First-principles data

Within HSE06 on r2SCAN geometries, a Zn atom (neighbours O at 1.91, 1.94 and 1.95 Å; nearest metal Ga at 3.02 Å; 3.47 Å from the defect) at interstitial H (charge +1; as a hydroxyl; nearest metals Zn at 2.6 Å, Zn at 2.6 Å, In at 2.8 Å, In at 2.9 Å and Ga at 3.2 Å) in amorphous InGaZnO4 of low density (5.24 g/cm³) (remark: such values missed their lab check; a learned potential made the glass) is found to have a quadrupole coupling C_Q of ⁶⁷Zn of 46.9 MHz and a field-gradient asymmetry η of 0.44.

Within PBEsol on r2SCAN+rVV10 geometries, a zero-bias MIM junction of FE ZrO2(001) (Pca2_1) with Ir(111) on both sides (8 cation planes thick, fcc Ir strained to fit the film, abrupt single-domain model, polarization counted from cubic fluorite) (remark: the same calculation in HSE06 missed its lab check; the electrode is strained by up to 6.2%) is found to have an electron barrier (interface that the polarization points away from) of 2.26 eV, an electron barrier (interface that the polarization points toward) of 1.99 eV, a hole barrier (interface that the polarization points away from) of 1.60 eV and a hole barrier (interface that the polarization points toward) of 1.87 eV.

Within transition-state theory on ωB97M-V//r2SCAN+rVV10, the reaction O-H* + Hf(NMe2)4 → O-Hf(NMe2)3* + HNMe2 (first ligand exchange) on 4H-SiC(0001), with one OH on each top Si atom (0.98 nm² cell) (remark: r2SCAN+rVV10 missed its lab check on barriers; a barrierless path may exist; a lower path may exist; on the hexagonally stacked one of this polytype's two terraces) is found to have a log10 of the rate constant of crossing the barrier in s⁻¹ (from the adsorbed state, 100 °C) of 10.7, a log10 of the rate constant of crossing the barrier in s⁻¹ (from the adsorbed state, 200 °C) of 11.1, a log10 of the rate constant of crossing the barrier in s⁻¹ (from the adsorbed state, 300 °C) of 11.4 and a log10 of the rate constant of crossing the barrier in s⁻¹ (from the adsorbed state, 400 °C) of 11.6.

Within r2SCAN-D4//ωB97X-D3(BJ), the gas-phase dissociation Y(NH2)3 → Y(NH2)2 + NH2 (remark: not checked against measurements) is found to have a bond dissociation energy at 0 K of 3.99 eV.

Within r2SCAN-D4/SMD//B3LYP-D4, the aqueous etch step in which H2O, aided by H3PO4, breaks the Si-N bond of Si(OH)-NH at one corner of the silicon nitride model cage Si4(NH)6 with H on the other corners (3 further explicit waters, etchant at 1 mol/L, an alternative to the lowest path found, associative path) (remark: this method missed its lab check; ωB97M-V's Si-N barriers are far below those from measured etch rates) is found to have a Gibbs energy barrier at 25 °C (largest rise from the reactants or any minimum reached first) of 35.6 kJ/mol.

the gas-phase reaction GeH3(NEt2) → GeH3 + NEt2 was studied in a collision-limit estimate on ωB97M-V//PBE0-D3(BJ) (remark: not checked against measurements), where its log10 of an upper bound on the high-pressure rate constant in s⁻¹ (200 °C) equals -12.8, its log10 of an upper bound on the high-pressure rate constant in s⁻¹ (300 °C) equals -7.3 and its log10 of an upper bound on the high-pressure rate constant in s⁻¹ (400 °C) equals -3.5.

Rh on Mo's site at the top of the slip by 1/2[11-1] on (112) in Mo [Im-3m] was studied in r²SCAN, where its Bader charge of Rh (on the site nearest the fault plane) equals -0.94 e, its distance from Rh to its nearest atom (on the site nearest the fault plane) equals 2.638 Å, its Bader charge of Rh (far from the fault) equals -0.96 e, its distance from Rh to its nearest atom (far from the fault) equals 2.761 Å and its relaxation volume (far from the fault) equals -1.6 Å³.

Bis(acetylacetonato)dicarbonylruthenium adsorbed on a full inhibitor layer of (dimethylamino)trimethylsilane (bound by SiMe3(NMe2) + H* → SiC3H9* + C2H7N; 2.8 per nm²), less one molecule per cell, on OH-terminated amorphous SiO2 (4.1 OH nm⁻²) (1.45 nm² cell) was studied in rev-vdW-DF2//r2SCAN+rVV10 (remark: not checked against measurements; crowded by its periodic images; one patch of a glass that a learned potential made; the slab has a lower form), where its molecular adsorption energy (negative if bound) equals -0.63 eV.

Within PBEsol + non-self-consistent spin-orbit coupling on rescaled r2SCAN geometries, a free-standing 0.69 nm thick (11-20) film of Os [P63/mmc] (5 atomic layers) is found to have a density of states at the Fermi level of 1.17 states/(eV atom).

Within harmonic transition-state theory on r2SCAN+rVV10//rev-vdW-DF2, the reaction Ir(cod)(Cp)* + O* → Ir(cyclo[CCHCHCHCH])(cod)* + OH* on Ir(111) (cod: 1,5-cyclooctadiene) (remark: the same calculation in rev-vdW-DF2 missed its lab check on barriers; a lower path, on which other bonds change too, may exist; only an estimate, as no saddle converged) is found to have a log10 of the forward rate constant in s⁻¹ (200 °C, per site at unit coverages) of 5.1, a log10 of the forward rate constant in s⁻¹ (300 °C, per site at unit coverages) of 6.5, a log10 of the forward rate constant in s⁻¹ (400 °C, per site at unit coverages) of 7.5 and a log10 of the backward rate constant in s⁻¹ (300 °C, per site at unit coverages) of -17.2.

Within rev-vdW-DF2//r2SCAN+rVV10, NF3 on mono-H-terminated Si(100)-(2×1), both dimer atoms carrying one H each (coverage 0.85 per nm², reacted: split into NF (on Si) and 2 × F (on Si), 2 F-N bonds opened) (remark: not checked against measurements; other products may be lower) is found to have a reactive adsorption energy from the gas (negative if exothermic) of -6.68 eV.

CHC(ads) → CH(ads) + C(ads) on Si-terminated TaSi2(10-12) was studied in harmonic transition-state theory on optB88-vdW//rev-vdW-DF2 (remark: the same calculation in rev-vdW-DF2 missed its lab check on barriers; the surface itself rearranges), where its log10 of the backward rate constant in s⁻¹ (300 °C, per site at unit coverages) equals 6.6.

Within binary-encounter-Bethe (BEB) theory on Hartree-Fock orbitals with an ωB97M-V threshold, gaseous GeH3(NHMe) (name: (methylamino)germane) (remark: not checked against measurements) is found to have an electron-impact ionization rate coefficient (Maxwellian electrons, kT = 2 eV) of 2.8e-16 m³/s, an electron-impact ionization rate coefficient (Maxwellian electrons, kT = 3 eV) of 2.1e-15 m³/s, an electron-impact ionization rate coefficient (Maxwellian electrons, kT = 5 eV) of 1.3e-14 m³/s and an electron-impact ionization rate coefficient (Maxwellian electrons, kT = 10 eV) of 6.9e-14 m³/s.

HBr adsorbate on a bare m-HfO2(-111) slab (coverage 0.76 per nm², reacted: split into Br (on Hf) and H (on O), 1 Br-H bond opened) was studied in RPBE-D3//r2SCAN+rVV10 (remark: not checked against measurements; other products may be lower), where its reactive adsorption energy from the gas (negative if exothermic) equals -1.87 eV.

wurtzite AlN alloyed with Mg and Ti at 16.7% and 16.7% of the cation sites, respectively ((0001) film at +1% biaxial strain, one quasi-random Al32Mg8Ti8N48 cell) was studied in r2SCAN+rVV10 (remark: not checked against measurements), where its lattice constant a equals 3.217 Å and its lattice constant c equals 4.956 Å.

An ordered monolayer of the thiol C8H18S (R-SH → RS* + ½ H2, R = octyl) on bare Ta(110) (4.35 molecules per nm², 1 per cell) was studied in BEEF-vdW on rev-vdW-DF2 geometries (remark: not checked against measurements), where its reaction energy per molecule (from the uncoated surface and the gas, negative if favourable) equals -3.00 eV and its work function of the uncoated surface equals 5.01 eV.

Within r2SCAN + Boltzmann transport with a constant relaxation time, NbNiSi [Pnma] (r2SCAN structure, axes b < a < c) (remark: this method missed its lab check on Hall coefficients for a constant mean free path; a component's sign depends on the scattering that is assumed) is found to have an ordinary weak-field Hall coefficient at 295 K (negative if electron-like) (field along a) of -5.20 ×10⁻¹⁰ m³/C, an ordinary weak-field Hall coefficient at 295 K (negative if electron-like) (field along b) of -2.52 ×10⁻¹⁰ m³/C, an ordinary weak-field Hall coefficient at 295 K (negative if electron-like) (field along c) of -5.76 ×10⁻¹⁰ m³/C and an ordinary weak-field Hall coefficient at 295 K (negative if electron-like) (averaged over directions) of -4.50 ×10⁻¹⁰ m³/C.

Within transition-state theory on r2SCAN+rVV10, tetrakis(tert-butoxo)hafnium adsorbed on OH-terminated a-MoO3 (4.1 OH/nm²) as a model for molybdenum native oxide (1.46 nm² cell, gas at 10 Pa) (remark: not checked against measurements; one patch of a glass that a learned potential made) is found to have a log10 of the equilibrium fractional coverage by the intact molecule, ignoring reactions (250 °C) of -6.1.

the gas-phase dissociative ionization e⁻ + CClBr2I → CClBrI + Br⁺ + 2 e⁻ was studied in ωB97M-V//ωB97X-D3(BJ), where its thermochemical threshold energy at 0 K equals 13.90 eV.

Within HSE, a Si vacancy near the SiO2/4H-SiC interface, with SiO2 on both polar faces (3.2 Å into the 4H-SiC from interface 1, the Si face, (0001), of 4H-SiC against SiO2, at a site bonded to 4 C) (remark: one site in one model; the defect moves or rebonds away from this site) is found to have a net spin moment (charge state 0) of 2 μB, a shortest distance across the vacancy, C-C (charge state 0) of 1.57 Å and a largest Hirshfeld spin of one atom, on C (charge state 0) of 0.50 μB.

an O vacancy near the interface of amorphous SiO2 on amorphous InGaZnO4 (model 2) (5.5 Å into the amorphous InGaZnO4 from interface 2, at a site bonded to 3 Ga + 1 In) was studied in HSE (remark: one site in one model), where its net spin moment (charge state +1) equals 1 μB, its shortest distance across the vacancy, Ga-In (charge state +1) equals 3.38 Å and its largest Hirshfeld spin of one atom, on In (charge state +1) equals 0.38 μB.

Within ωB97M-V/SMD//B3LYP-D4, the aqueous cleavage of the Si-N bond of Si(OH)3-NHCH3 (a cluster model of SiCN) by HF with H3O⁺ (3 further explicit waters, etchant at 1 mol/L, its parts already together, associative path) (remark: this method missed its lab check) is found to have a Gibbs energy of the reactant complex relative to the separated reactants (25 °C) of -33.6 kJ/mol, a Gibbs energy of the first transition state relative to the separated reactants (Si-F forms and H transfer, 25 °C) of -22.0 kJ/mol, a Gibbs energy of the intermediate relative to the separated reactants (adduct, 25 °C) of -71.8 kJ/mol, a Gibbs energy of the second transition state relative to the separated reactants (Si-N breaks and H transfer, 25 °C) of -35.6 kJ/mol and a Gibbs energy of the product complex relative to the separated reactants (25 °C) of -123.7 kJ/mol.

A C_N center in Si2N2O [Cmc21] (charge 0, spin 1/2, about C1 symmetry, nucleus: O with 2 Si at 1.62 Å, 2.76 Å from the atom with the most spin) was studied in HSE, where its isotropic ¹⁷O hyperfine coupling a equals -19.0 MHz, its axial ¹⁷O hyperfine coupling b (A∥ = a + 2b) equals -3.17 MHz, its quadrupole coupling eQVzz/h of ¹⁷O equals -5.17 MHz, its field-gradient asymmetry η equals 0.14, its net spin on the atom (in its Voronoi cell) equals 0.021 electrons and its net s spin on the atom (in its PAW sphere) equals 0.002 electrons.

Within r2SCAN+rVV10, brookite TiO2 with 2 Al for Ti and 2 Sb for Ti in 8 formula units (lowest arrangement found, stress-free, space group P-1) (remark: not checked against measurements; the brookite cell's phonons weren't tested) is found to have a shortest lattice constant of 5.151 Å, a middle lattice constant of 5.433 Å, a longest lattice constant of 9.097 Å, a volume per formula unit of 31.83 Å³ and a largest displacement from an ideal site of 0.12 Å.